{"formula": "Mg1 Pd4 Sn2 Sr1", "sg": "R-3m, no. 166", "xc": "r²SCAN+D3(BJ)-ATM", "density of states within about 0.2 eV of the Fermi energy [states/eV per atom]": 0.423}
{"formula": "Au1 La1 Si1", "sg": "P63/mmc, no. 194", "case": "copper substituting for gold, Cu doping level: 12.5%", "xc": "DFT-PBEsol", "density of states within about 0.4 eV of the Fermi energy [states/eV per atom]": 0.604}